First-principles data

Calculations on La substituting for Ca (next to 4 Ca and 12 Pd) in BaCa3Pd8 [P3m1] (1 in 9) with PET-OMAD-S (machine-learned potential) yield a substitutional energy of -0.47 eV.

Calculations on P replacing Se in Cu3AsSe4 [P-43m] (1 in 16) with optPBE-vdW (remark: doubtful: it includes the strain energy of another functional's geometry) yield a substitutional energy of 0.57 eV.

With DFT (r2SCAN), we obtain for P replacing C (next to 3 Hf, 2 Nb and 1 Ta) in Hf3Ta2NbC6 [P-1] (1 in 12) a substitutional energy of 1.48 eV.

With MS-B86bl, we obtain for P replacing C (site 1 of 3) in Nb6C3N [R3] (1 in 12) (remark: doubtful: it includes the strain energy of another functional's geometry) a substitutional energy of 1.17 eV.

Calculations on Mg replacing Zr in cubic Zr3N4 (1 in 12) with DFT (r2SCAN) (remark: doubtful) yield a substitutional energy of 4.66 eV.

With rVV10, we obtain for Se replacing S in CdI2-type SiS2 (1 in 36) a substitutional energy of 0.67 eV.

Calculations on V substituting for Ta in TaRe3S4Te4 [R3m] (1 in 4) with DFT-PBEsol yield a substitutional energy of -0.08 eV.

With DFT-PBEsol, we obtain for As substituting for S (site 3 of 5) in Mg3Cd3S5Te [Cm] (1 in 15) a substitutional energy of 2.33 eV.

With DFT-PBEsol, we obtain for Pb replacing Na (site 3 of 3) in Na3InCl6 [R3] (1 in 9) a substitutional energy of 2.69 eV.

Calculations on Si replacing Al (12-fold site) in IrCuAl2 [Cmme] (1 in 24) with DFT (r2SCAN) yield a substitutional energy of 1.02 eV.

With rev-vdW-DF2, we obtain for N replacing S in MoSTe [P63mc] (1 in 8) a substitutional energy of 1.78 eV.

Calculations on Cl substituting for O (3-fold site) in Na2BiSbO4 [C2] (1 in 16) with SevenNet-0 (machine-learned potential) yield a substitutional energy of 0.70 eV.